First-principles data

compound	space group	method	E$_{f}$ [eV/atom]
erbium monosilicide (ErSi)	Cmcm	MS2	-0.8
YCd$_{4}$O(BO$_{3}$)$_{3}$	Cm	BEEF-vdW	-2.1